According to r2SCAN+rVV10, a surface Ge atom (bonded to 3 Ge, and to Cl of the adsorbate; 0.6 Å below the adsorbate-free surface's top heavy atom; one of 2 alike) beside the adsorbed product of the step ZrCl4 → ZrCl3* + Cl* on bare Ge(100), with buckled dimers (p(2×2)) (coverage 0.78 per nm²) (remark: the product may have lower forms) has a shortest bond length Ge-Ge of 2.45 Å, a longest bond length Ge-Ge of 2.49 Å and a bond length Ge-Cl (to the adsorbate) of 2.38 Å.